1. Si(nPr)Cl3 adsorbed on bare Co(0001), non-dissociative adsorption, θ = 1.19 nm⁻²: r²SCAN+rVV10 (remark: at best metastable, as a reacted form is lower in r2SCAN+rVV10) shortest adsorbate–surface Cl–Co distance 2.69 Å, largest change in silicon-chlorine bond length on adsorption 0.031 Å